Calculated properties

crystal; system; theory; remark; infrared intensity I⊥ (per cell, field perpendicular to the surface plane) [km/mol]
hydroxylated (101) face of α-cristobalite SiO2 with 4.9 OH nm⁻² present as single silanols; band of the O-H stretch of OH bonded to Si (one mode per cell) at the reacting site after the step O-SiMe3* + BCl3 → O-BCl2* + SiMe3Cl (earlier: SiMe3(NMe2) binds at O-H and loses NMe2 as HNMe2), supercell cross-section 1.6 nm²; r2SCAN+rVV10; "not checked against measurements; the product may have lower forms"; 9.0